Simulation summary

Compound & Symmetry & Functional & Calculated direct band gap [eV] \\
\hline
cubic CsK₂As & #225 & HSEsol & 1.447 \\